{"compound": "Cd₅Zn₂Se₇", "space_group": "Cm, no. 8", "system": "S substitutional on Se (site 1 of 7), 1 in 21", "method": "LDA", "remark": "doubtful: it includes the strain energy of another functional's geometry", "ΔE_sub [eV]": -0.31}